Simulation summary

Q: What does r²SCAN+rVV10 give for a Pca2_1 HfO2 (111) slab in vacuum (5 cation layers) (polar axis along c, 2 O replaced by NH on each surface per 45 Å² cell) (remark: not checked against measurements)?
A: The average cation–NH bond length for 3-fold coordinated NH on the positive polar surface is 2.28 Å, the average Bader charge of NH coordinated to 3 cations on the positively polarized surface is -1.25 e, the ⟨M–O⟩ bond length of 2-coordinated O at the positive polar (P⁺) termination is 2.01 Å, the average Bader charge of 2-fold coordinated O on the positive polar surface is -1.29 e, the ⟨M–O⟩ bond length of 3-coordinated O at the positive polar (P⁺) termination is 2.13 Å and the average Bader charge of 3-fold coordinated O on the positive polar surface is -1.35 e.